Computed values

rev-vdW-DF2 gives Rb2O in R-3m an E_exfol of 7.2 meV/Å^2.